Computed values

PBEsol predicts that cubic CeO2 ([110] axis strained uniaxially by +0.8%) has a lowest optical phonon at the zone centre (negative if imaginary) of 274.4 cm⁻¹.
TM predicts that Zr4CO3 (Pm-3m) has an energy of formation of -2.17 eV per atom.
HSE06 gives Rb2PdF2Br2 (Pmm2) a calculated band gap of 2.73 eV.
PBEsol predicts that K2AgCuTe2 (P-6m2) (remark: without LO-TO splitting) has a top optical phonon of 180 cm⁻¹.